{"formula": "NHNH adsorbed on Ru(0001) with an F precoverage of 9.8 nm⁻²", "case": "simulation cell of 1.02 nm² in the surface plane", "xc": "rev-vdW-DF2", "net Bader charge on the adsorbate [e]": -0.20, "work function change on adsorption [eV]": -0.68, "highest harmonic wavenumber of the adsorbate [cm-1]": 3221}